Calculated properties

At the RPBE//rev-vdW-DF2 level, SiHF* → SiH* + F* on Mo(111) (remark: not checked against measurements) shows an energy change of the surface reaction, each species adsorbed on its own of -0.48 eV.

According to r2SCAN+rVV10//rev-vdW-DF2, the surface reaction CH₂CHC(C)O* + O* ⟶ CHCHC(C)O* + OH* on the Ru(10-15) slab (remark: not checked against measurements) has an energy change of the surface reaction, each species adsorbed on its own of 0.44 eV.